Calculated properties

## cubic InZnIrZr (No. 216), uniaxial strain ∥ [110]: +2%, transverse dimensions constant
optB88-vdW results
electronic DOS in a window of about ±0.2 eV centered on the Fermi energy: 0.296 states/eV per atom
mean magnitude of the group velocity on the Fermi surface: 2.814 10⁵ m/s
E_strained − E_unstrained: 4.449 meV atom⁻¹
axial stress under uniaxial loading (tensile positive): 3.701 GPa

## RuNiGe (P4/nmm)
AM05 results
electronic DOS in a window of about ±0.2 eV centered on the Fermi energy: 1.281 states/eV per atom
spin polarization P close to the Fermi level: -17.07 %
maximum local spin moment: 0.396 μB

## tetragonal AuGaSr2N (No. 123)
r2SCAN+SOC results
electronic DOS in a window of about ±0.2 eV centered on the Fermi energy: 0.468 states/eV per atom

## orthorhombic NiCoSi2 (No. 26)
r2SCAN+SOC results
electronic DOS in a window of about ±0.2 eV centered on the Fermi energy: 0.298 states/eV per atom

## monoclinic MoSSe (No. 11), keeping the SnSSe lattice
rVV10 results
electronic DOS in a window of about ±0.2 eV centered on the Fermi energy: 0.448 states/eV per atom
spin polarization P close to the Fermi level: 4.93 %
maximum local spin moment: 1.618 μB

## Li2BaMg2Si2 (R-3m)
SOGGA results
electronic DOS in a window of about ±0.2 eV centered on the Fermi energy: 0.147 states/eV per atom

## hexagonal TaZr5 (No. 189)
DFT-PBEsol results
electronic DOS in a window of about ±0.2 eV centered on the Fermi energy: 1.343 states/eV per atom

## rhombohedral La2SbTe (No. 166)
WC results
electronic DOS in a window of about ±0.2 eV centered on the Fermi energy: 0.500 states/eV per atom
mean magnitude of the group velocity on the Fermi surface: 5.476 10⁵ m/s